* alpha-SnO, two-dimensional (2D) nanosheet, 1 layer: vdW-DF-C09 ionization energy 5.25 eV; vs lab value: SnO (P4/nmm): ionisation energy 4.65 eV (film, p-type, measured in air, photoelectron spectroscopy in air)